* BeH₅K₃ in #140: a fit to the RPA's screening (on r²SCAN's bands) inverse range of the screening 1.22 Å⁻¹